Calculated properties

formula; space group; theory; remark; formation enthalpy [eV atom⁻¹]; measured
K3Ba6BiSb2O3; C2/m, no. 12; LDA; doubtful: it includes the strain energy of another functional's geometry; -1.8; -
IrNiCu2Ag3; Cm, no. 8; r2SCAN-L; doubtful: it includes the strain energy of another functional's geometry; 0.3; -
CrMn2Co; P4/mmm, no. 123; PBEsol; doubtful; 0.0; -
beta-quartz GeO2; -; MACE-MPA-0 (machine-learned potential); -; -1.7; GeO2 (phase not stated): formation enthalpy -580 kJ/mol, or -2.004 eV/atom (298 K)
BaCu2Al; P6_3/mmc, no. 194; HSE06; doubtful: it includes the strain energy of another functional's geometry; -0.2; -
PtTa2Te5Se; Cm, no. 8; r2SCAN+rVV10; -; -0.4; -
La2AgIn3; P3m1, no. 156; r2SCAN+SOC; doubtful: it includes the strain energy of another functional's geometry; -0.6; -
Sr2Cu3S5; Immm, no. 71; MACE-MPA-0 (machine-learned potential); -; -0.9; -
Pd7SnGe2; I4/mmm; mBEEF; doubtful: it includes the strain energy of another functional's geometry; -0.6; -
Hf2TiC2; C2/m; LDA; doubtful: it includes the strain energy of another functional's geometry; -0.8; -
MgPb2I6; C2/m; SCAN+rVV10; doubtful: it includes the strain energy of another functional's geometry; -1.1; -
CoGe; Pnma; PET-OMat-S (machine-learned potential); -; -0.2; -
TaTiVSnS8; P2/m; BEEF-vdW; -; -0.9; -
Sc4CBiPb; Cmcm, no. 63; HSE06; -; -0.8; -
CaFeNiAs2; I-4m2, no. 119; LDA; "not the ground state; doubtful: it includes the strain energy of another functional's geometry"; -0.6; -
Li2PtO3; C2/m, no. 12; PBEsol; -; -1.4; -
Y2RhSn; P21/m; SevenNet-0 (machine-learned potential); doubtful: it relaxed to a cell whose proportions differ from the given one's by over 8%; -0.8; -
Sc5ZrRh6; Cmmm; r2SCAN; -; -1.1; -
Mn23C6; Fm-3m, no. 225; r2SCAN; doubtful; 0.0; -
KFeAgF6; C2, no. 5; HSE06; -; -2.2; -
BaIrAlO6; P312, no. 149; PBEsol; -; -1.8; -
MoTlOCl4; C2, no. 5; MS-PBEl; doubtful: it includes the strain energy of another functional's geometry; -1.1; -
SrAgAl5Ga; P4mm, no. 99; PBEsol; -; -0.2; -
Hf2FeNi6; C2/m, no. 12; MACE-MPA-0 (machine-learned potential); -; -0.4; -